First-principles data

At the WC level, CuLuS3Sr (Cmcm) (remark: doubtful: it includes the strain energy of another functional's geometry) shows a formation energy from the elements of -1.82 eV/atom.